First-principles data

Formula; Space group; System; Functional; Result
scandium copper oxide (Sc3CuO); Cmcm, #63; -; LDA (VWN); density of states within about 0.2 eV of the Fermi level 0.890 states/eV per atom
hafnium nickel carbide (Hf3NiC); Cmcm, #63; -; PBEsol; "density of states within about 0.2 eV of the Fermi level 0.649 states/eV per atom; shear modulus (Hill average) 88.78 GPa; Young's modulus (Hill average) 226.7 GPa; Poisson's ratio (Hill average) 0.277; longitudinal speed of sound in a polycrystal 4.732 km/s; transverse speed of sound in a polycrystal 2.628 km/s"
Y4Sb3S; Pmm2, #25; +1% (100) biaxial strain; r2SCAN; "density of states within about 0.2 eV of the Fermi level 0.348 states/eV per atom; energy relative to the unstrained cell 2.286 meV/atom; mean in-plane stress, positive in tension 1.292 GPa"
Zr-Ti-Ag compound Zr2TiAg3; P4/mmm, #123; in the Zr2TiZn3 lattice; PBEsol; "density of states within about 0.2 eV of the Fermi level 1.232 states/eV per atom; spin polarisation near the Fermi level 4.25 %; largest spin moment on one atom 0.459 μB"
Mn-Ni-In compound Mn4NiIn5; P4/mmm, #123; -; WC; "density of states within about 0.2 eV of the Fermi level 0.728 states/eV per atom; spin polarisation near the Fermi level -41.57 %; largest spin moment on one atom 3.419 μB"
lanthanum platinum germanide (LaPt2Ge2); P4/nmm, #129; -; PBEsol; density of states within about 0.2 eV of the Fermi level 0.541 states/eV per atom
tetragonal RhTi; -; -; BLYP; "density of states within about 0.2 eV of the Fermi level 1.414 states/eV per atom; mean Fermi velocity 3.197 10⁵ m/s"
WGeO4; P4/mmm, #123; P = 3 GPa; PBEsol; density of states within about 0.2 eV of the Fermi level 0.532 states/eV per atom